First-principles data

(101)-oriented alpha-cristobalite SiO$_{2}$ with 4.9 Q3 Si-OH surface sites per nm², band of the Si-O stretch of O bonded to Mo and Si (mixed with the Mo-O stretch of O bonded to Mo and Si; one mode per cell) at the reacting site after the step O-MoOCl3* + NH3 → O-MoOCl2(NH2)* + HCl (earlier: MoOCl4 binds at O-H and loses Cl as HCl), 1.6 nm² supercell by rev-vdW-DF2 (remark: not checked against measurements; the product may have lower forms) -> I$_{IR}$ per cell (E ⊥ surface) 150 km/mol